Q: What does DFT-PBEsol give for Tl<sub>2</sub>TaNbO<sub>6</sub> (P4/mmm, no. 123) (+3% uniaxial strain parallel to [110])?
A: The mean strain normal to the load axis is -0.850 %.

Q: What does DFT-PBEsol give for hcp Ti (+0.75% uniaxial strain parallel to [0001])?
A: The mean strain normal to the load axis is -0.227 %.

Q: What does DFT-PBEsol give for BaCaTi<sub>2</sub>O<sub>6</sub> (P4/mmm, no. 123) (-2% uniaxial strain parallel to [001])?
A: The mean strain normal to the load axis is 0.495 %.

Q: What does DFT-PBE give for ordered Si<sub>0.5</sub>Ge<sub>0.25</sub>Sn<sub>0.25</sub> (P3m1, no. 156) (+2.25% uniaxial strain parallel to [11-20])?
A: The mean strain normal to the load axis is -0.426 %.

Q: What does DFT-r2SCAN give for Ni<sub>2</sub>Al (P-3m1, no. 164) (+4.5% uniaxial strain parallel to [11-20])?
A: The mean strain normal to the load axis is -1.529 %.

Q: What does DFT-PBE give for matlockite-type SrFBr (P4/nmm, no. 129) (-1% uniaxial strain parallel to [110])?
A: The mean strain normal to the load axis is 0.483 %.

Task: estimate the DFT-PBE result for pre-perovskite PbTiO3 (I4/m) (+2% uniaxial strain along [001]).
Answer: mean strain normal to the load axis -0.884 %

Q: What does DFT-PBEsol give for ordered MgS<sub>0.5</sub>Se<sub>0.5</sub> (P4/mmm, no. 123) (+1.5% uniaxial strain parallel to [110])?
A: The mean strain normal to the load axis is -0.308 %.

Q: What does DFT-PBE give for Nb<sub>8</sub>Al<sub>2</sub>C<sub>3</sub>N<sub>3</sub> (P-3m1, no. 164) (+1.5% uniaxial strain parallel to [0001])?
A: The mean strain normal to the load axis is -0.386 %.

Task: estimate the DFT-PBEsol result for Mn<sub>3</sub>Co<sub>6</sub>Ga<sub>2</sub>Sn (P-3m1, no. 164) (-3.6% uniaxial strain parallel to [0001]).
Answer: mean strain normal to the load axis 0.820 %

Task: estimate the DFT-PBEsol result for Hf2ZrCN2 (P-3m1) (+1% uniaxial strain along [0001]).
Answer: mean strain normal to the load axis -0.252 %

Q: What does DFT-PBE give for CdSn3S4 (R-3m) (-3% uniaxial strain along [0001])?
A: The mean strain normal to the load axis is 0.994 %.

Task: estimate the DFT-PBEsol result for InGa<sub>2</sub>ScN<sub>4</sub> (P3m1, no. 156) (-1% uniaxial strain parallel to [0001]).
Answer: mean strain normal to the load axis 0.281 %

Task: estimate the PBE+D3(BJ) result for ScNbN2I2 (P-6m2) (-1.5% uniaxial strain along [0001]).
Answer: mean strain normal to the load axis 0.207 %

Task: estimate the DFT-PBE result for Ta<sub>3</sub>TiVC<sub>5</sub> (I4mm, no. 107) (+0.75% uniaxial strain parallel to [001]).
Answer: mean strain normal to the load axis -0.112 %

Q: What does PBE+D3(BJ) give for BiSb<sub>5</sub>Te<sub>6</sub> (P3m1, no. 156) (-0.5% uniaxial strain parallel to [11-20])?
A: The mean strain normal to the load axis is 0.151 %.